Mo migration by the interstitial mechanism in WN (Pm-3m) was studied in optB86b-vdW on r2SCAN geometries (remark: not checked against measurements; a lower path may be missing), where its activation energy for migration in three dimensions equals 5.40 eV and its formation energy of the highest transition state for Mo migration, referenced to bulk Mo equals 5.55 eV.
Within DFT-r2SCAN, tantalum diffusion via vacancies in W2N (No. 141) (substituting for W, as a complex with a vacant W site) (remark: not checked against measurements; may be off by 1 eV or more, as the host rearranges round the W vacancy; the host's order may not be its lowest; the ideal crystal is unstable in this method; a lower path may be missing; activation energies built on it missed their lab check) is found to have a migration barrier Em (∥ [100]) of 5.45 eV, an upper-bound activation energy for migration in three dimensions of 6.02 eV and a peak energy of the highest impurity–vacancy exchange step, measured from the most strongly bound impurity–vacancy pair of 4.96 eV.
Within DFT-PBEsol, a native aluminum interstitial in Mo3Al (No. 223) (remark: the same calculation in r2SCAN missed its lab check on diffusion in compounds) is found to have an E_mig of 0.18 eV and a diffusion activation energy Q, E_f + Em, stoichiometric composition at 300 °C of 7.26 eV.
Within HSE06 on r2SCAN geometries, Cu migration by the interstitial mechanism in Ti2N (P42/mnm) (remark: not checked against measurements; a hybrid on so coarse a k-mesh is unreliable in a metal) is found to have a migration barrier Em (∥ [001]) of 0.32 eV.
Within DFT-r2SCAN, the Si adatom on Ta2Si(110) (CuAl2 prototype, Si/Ta termination) (unreconstructed surface, lowest-energy termination) (remark: this method missed its lab check on pure metals' adatoms; this ideal face wouldn't be stable in equilibrium) is found to have an energy barrier to migration parallel to [001] of 1.07 eV and an Em⊥, migration barrier perpendicular to the [001] direction of 1.07 eV.
the Si vacancy on CrB-structured CaSi(110) with Ca termination (unreconstructed surface, lowest-energy termination) was studied in DFT-PBEsol (remark: the same calculation in r2SCAN missed its lab check on pure metals' adatoms; its lowest form is Ca vacancy plus Ca on Si's site; uses lower magnetic states in which it wasn't relaxed; this ideal face wouldn't be stable in equilibrium), where its Em⊥, migration barrier perpendicular to the [001] direction equals 1.51 eV, its ΔEf + ΔEm for diffusive transport perpendicular to [001], stoichiometric crystal at 300 °C equals 2.11 eV and its saddle-point energy for hopping across [001], referenced to the unreconstructed defect equals 1.31 eV.
Diffusion of cobalt-site platinum via cobalt vacancies in CaF2-type CoSi2 (path: the lowest for long-range travel) was studied in DFT-PBEsol (remark: not checked against measurements), where its E_mig equals 2.84 eV.
Within DFT-PBEsol, the vacancy left by a missing Lu atom in the Lu-terminated (100) surface of C15 Al2Lu (unreconstructed surface, lowest-energy termination) (remark: the same calculation in r2SCAN missed its lab check on pure metals' adatoms; a lower path may exist; this ideal face wouldn't be stable in equilibrium) is found to have an activation energy for migration along the faster of two orthogonal surface axes of 2.11 eV and a diffusion barrier along the slower of two orthogonal surface directions of 2.82 eV.